Calculated properties

At the strained cells' levels (r²SCAN, without spin-orbit coupling) level, KBaBiUO7 (P21/m, No. 11) shows a deformation potential Ξ of the conduction band of 1.0 eV.